First-principles data

r²SCAN predicts that monoclinic Sm2O3 has a C46 of 5.8 GPa.